First-principles data

Within harmonic transition-state theory on r2SCAN+rVV10//rev-vdW-DF2, the elementary step CH₃CHC* + * → CH₂CHC* + H* on Rh(100) (remark: the same calculation in rev-vdW-DF2 missed its lab check on barriers) is found to have a log10 of the forward rate coefficient in s⁻¹ at 200 °C of 8.7, a log10 of the forward rate coefficient in s⁻¹ at 300 °C of 9.4, a log10 of the forward rate coefficient in s⁻¹ at 400 °C of 9.9 and a base-10 logarithm of the per-site reverse rate constant in s⁻¹ at 300 °C and unit coverages of 7.1.
the elementary step AlBr₃* → AlBr₂* + Br* on D0₂₃-type ZrAl₃(110) with Al termination was studied in harmonic transition-state theory on RPBE//rev-vdW-DF2, where its log10 of the forward rate coefficient in s⁻¹ at 200 °C equals 12.4, its log10 of the forward rate coefficient in s⁻¹ at 300 °C equals 12.4, its log10 of the forward rate coefficient in s⁻¹ at 400 °C equals 12.4, its base-10 logarithm of the per-site reverse rate constant in s⁻¹ at 300 °C and unit coverages equals 10.2 and its log10 of the reactive uptake coefficient per gas-surface collision at T = 300 °C equals 0.0.
Within harmonic transition-state theory on RPBE//rev-vdW-DF2, the reaction BH3* → BH2* + H* on Ir(111) precovered with 7.8 Cl per nm² (1.03 nm² cell) (remark: the layer rearranges into a higher form than its reference, and a lower one may exist; the search may have missed a lower arrangement of the layer; the saddle is mainly another motion than the bond's breaking; further bonds break past the saddle) is found to have a log10 of the forward rate coefficient in s⁻¹ at 200 °C of 10.7, a log10 of the forward rate coefficient in s⁻¹ at 300 °C of 11.2 and a log10 of the forward rate coefficient in s⁻¹ at 400 °C of 11.5.
Within harmonic transition-state theory on r2SCAN+rVV10//rev-vdW-DF2, the breakup of adsorbed acac into adsorbed CH₃CCHC(CH₃)O and adsorbed O on the Al-terminated NiAl(100) facet (acac: acetylacetonate) (remark: the same calculation in rev-vdW-DF2 missed its lab check on barriers) is found to have a log10 of the forward rate coefficient in s⁻¹ at 200 °C of 10.5, a log10 of the forward rate coefficient in s⁻¹ at 300 °C of 11.0, a log10 of the forward rate coefficient in s⁻¹ at 400 °C of 11.3 and a base-10 logarithm of the per-site reverse rate constant in s⁻¹ at 300 °C and unit coverages of 0.8.